At the B2GP-PLYP-D3(BJ)//ωB97X-D3(BJ) level, the gas-phase dissociation PMe2(NiPr2) → PMe2 + NiPr2 (remark: not checked against measurements) shows a bond strength (BDE, 0 K) of 2.89 eV.
At the B2GP-PLYP-D3(BJ)//ωB97X-D3(BJ) level, the gas-phase dissociation AsH(NEtMe)2 → AsH(NEtMe) + NEtMe (remark: not checked against measurements) shows a bond strength (BDE, 0 K) of 2.28 eV.
According to ωB97M-V//ωB97X-D3(BJ), the gas-phase dissociation AlCl2(iPr-amd) → AlCl(iPr-amd) + Cl (iPr-amd: N,N'-diisopropylacetamidinato) (remark: not checked against measurements) has a bond strength (BDE, 0 K) of 5.51 eV.
According to ωB97M-V//ωB97X-D3(BJ), the gas-phase dissociation Te(OH)(OtBu) → Te(OtBu) + OH (remark: not checked against measurements) has a bond strength (BDE, 0 K) of 2.83 eV.